First-principles data

gaseous Si(allyl)F3, name: (allyl)trifluorosilane
functional: CCSD(T)//ωB97X-D3(BJ)
remark: not checked against measurements
vertical ionization potential: 10.27 eV
adiabatic ionization energy: 9.68 eV